Computed values

Calculations on a T-phase (P42/nmc) ZrO$_{2}$ (101) film with 6 layers of metal ions and vacuum on both sides (indexed on a 3.6 × 3.6 × 5.2 Å cell, with 2 H2O taken up on each face, doped with 2 Al for Zr and 1 O vacancy per 45 Å² cell, dopants in the outermost cation layer) with LDA on r²SCAN+rVV10 geometries (remark: not checked against measurements; includes a lasting rearrangement of the host) yield a dissolution energy of α-Al₂O₃ in the host, with monoclinic ZrO$_{2}$ expelled of 0.112 eV per Al.